junction between (0001)-oriented hcp Re and (111)-oriented fcc Rh, bottom layer first, strain at most 1.3%, close-packed rows parallel | DFT (PBEsol) (remark: the same calculation in r2SCAN missed its lab check; an idealized interface) | interfacial work of adhesion, Rh overlayer on Re: 6.06 J/m^2